| formula | symmetry | case | method | remark | formation energy with Fermi level in mid gap [eV] |
|---|---|---|---|---|---|
| MgHgTe$_2$ | No. 122 | V$_\text{Hg}$ defect, under the most favorable growth conditions for the defect | r²SCAN+rVV10 with HSE06 band edges | further charges may be stable | 1.31 |